DFT results

When the neutral complex [Ag(C2H3O2)(H2O)2] in water (T-shaped, singlet, ligand bound by 1 carboxyl O; ligand, in any protonation state: acetate) is calculated with B3LYP-D4/C-PCM with 12 explicit outer waters, the mean silver–carboxyl oxygen bond length is 2.220 Å, the mean Ag–O(aqua) distance is 2.360 Å, the number of H-bonds donated to outer-shell waters is 4 and the number of hydrogen bonds donated to the solute by outer-shell water molecules is 5.